Calculated properties

Compound  Space group  Method  Refractive index at 589 nm (at 10° from a)  Refractive index at 589 nm (along b)  Refractive index at 589 nm (nearly perpendicular to the ab plane)
Sr₂Cu₂HfS₅  #12  r2SCAN shifted to the HSE06 gap  2.60  2.84  2.87